According to DFT (r2SCAN), Cl on S's site next to Ta on Mo's site in 2H-MoS2 (P63/mmc) (2H polytype, at the measured lattice, charge 0) (remark: such values missed their lab check, which had only other elements) has a S 2p XPS binding energy shift from the pristine host (initial-state approximation, one atom 2.5 Å away from the defect center) of -0.20 eV, a mean initial-state S 2p binding energy shift of 2 atoms at 2.6 Å from the defect centre, relative to the pristine crystal of -0.28 eV, a mean initial-state Mo 3d binding energy shift of 2 atoms at 2.6 Å from the defect centre, relative to the pristine crystal of 0.12 eV, a S 2p BE(defective) − BE(pristine), initial state only, 2-atom mean for the lower-valued of 2 kinds of site at 3.4 Å from the defect centre of -0.27 eV, a S 2p BE(defective) − BE(pristine), initial state only, single atom, higher-valued of 2 kinds of site at 3.4 Å from the defect centre of 0.04 eV and a mean initial-state Mo 3d binding energy shift of 2 atoms at 3.4 Å from the defect centre, relative to the pristine crystal of -0.09 eV.